Calculated properties

Formula	Space group	System	Theory	Remark	Result	measured
Ge1 Se3 Sn2	P3̄m1, #164	-	PET-OMAD-S (machine-learned potential)	-	E_f -0.37 eV atom⁻¹	-
Bi2 Se1 Te2	-	sheet, +0.75% biaxial strain in its plane	PBEsol	-	computed band gap 0.82 eV	-
Al1 B7 P8	Imm2, #44	-	PET-MAD-S 1.6+D3(BJ) (machine-learned potential)	doubtful: it relaxed to a cell whose proportions differ from the given one's by over 8%; without LO-TO splitting	top zone-centre optical mode 1142 cm^-1	-
B1 P1	R3̄m, #166	-	PBE+D3(BJ)	-	C33 415.5 GPa; C44 145.1 GPa	-
Lu2 O6 Ti1 Y1	R32, #155	-	SevenNet-l3i5+D3(BJ) (machine-learned potential)	without LO-TO splitting	top zone-centre optical mode 611 cm^-1	-
Cr1 O6 Os1	P4/mbm, #127	-	r²SCAN	-	ρ 5.906 g/cm3; average nearest-neighbour interatomic distance 1.829 Å; lattice parameter along the a axis 5.091 Å; c-axis lattice parameter 7.337 Å; average Os-site bond length (6 nearest neighbors) 1.850 Å	-
As4 Mg1 Si2 Zn1	I4̄, #82	-	r²SCAN	-	computed minimum vertical band gap 1.489 eV	-
Cd3 Se2 Te2 Zn1	Pm, #6	-2.25% biaxial strain in the (001) plane	PET-OMat-S (machine-learned potential)	-	E_strained − E_unstrained 6.668 meV/atom; avg. in-plane stress (+ = tension) -1.509 GPa	-
C2 Ta1 Zr1	R3̄m, #166	-	vdW-DF2	-	density of states within about 0.2 eV of the Fermi energy 0.275 states/eV per atom	-
rock-salt LaTe	Fm-3m	-	PBEsol	-	E_f -1.60 eV atom⁻¹	formation enthalpy -279.2 kJ/mol (298 K, Knudsen effusion mass spectrometry)
ordered In₀.₇₅Ga₀.₂₅Te	-	sheet, +4.5% biaxial strain in its plane	LDA	doubtful	harmonic average of the effective mass of holes over crystal directions 1.068 mₑ	-
As1 B1 Ga1 N1	P6̄m2, #187	-	r2SCAN+D3(BJ)	-	average volume per atom 17.5 Å3/atom	-
β-MoSi₂	-	-	MACE-MPA-0 (machine-learned potential)	-	G_Hill 173.8 GPa; Young's modulus (Voigt–Reuss–Hill average) 426.8 GPa; C11 482.2 GPa; C12 109.2 GPa; C13 168.5 GPa; C33 499.9 GPa	MoSi2 (I4/mmm): Young's modulus 407 GPa (ceramic, 5% porosity); MoSi2 (tetragonal, I4/mmm): shear modulus 166.5 GPa (sample density 6.041 g/cm3, about 97% dense)
Ba3 Ge2 S2 Sr3	P4̄m2, #115	-	PET-OMat-S (machine-learned potential)	-	average volume per atom 38.9 Å3/atom	-
Al3 As3 Ga1 Sb1	R3m, #160	-	LDA	doubtful: the gap is so narrow that the bands may be inverted	harmonic average of the effective mass of holes over crystal directions 0.203 mₑ	-
Ba1 O3 Re1	P6₃/mmc, #194	-	SevenNet-l3i5 (machine-learned potential)	doubtful: it relaxed to a cell whose proportions differ from the given one's by over 8%	average volume per atom 15.5 Å3/atom	-
Mo1 W2	I4/mmm, #139	on the lattice of NbW2	PBE	-	density of states within about 0.2 eV of the Fermi energy 0.528 states/eV per atom; average v_F 7.000 10⁵ m/s	-
Ge1 Sb1 Sc1 Se4	I4̄m2, #119	-	PBEsol	-	average volume per atom 24.2 Å3/atom	-
K1 Sb1 Se2	P2/c, #13	-1.5% biaxial strain in the (100) plane	PET-MAD-S 1.6 (machine-learned potential)	-	E_strained − E_unstrained 1.249 meV/atom; avg. in-plane stress (+ = tension) -0.396 GPa	-
zinc-blende CdSe	-	-	HSE03	-	computed minimum vertical band gap 1.264 eV	band gap 1.7 eV (zincblende, 300 K)
As6 Fe1 Ni1	C2/m, #12	-	PBE	-	average volume per atom 17.9 Å3/atom	-
Cd1 Hg3 Mg1 Se5	Imm2, #44	-	r²SCAN	without LO-TO splitting	top zone-centre optical mode 288 cm^-1	-
SnSiO4	Ima2	-	revTPSS	doubtful: it includes the strain energy of another functional's geometry	E_f -2.03 eV atom⁻¹	-
Mg1 O1	P4/mmm, #123	-	GW (G₀W₀@PBEsol)	-	computed band gap 3.77 eV	Mg1 O1 (rocksalt, Fm-3m): band gap 7.67 eV (direct)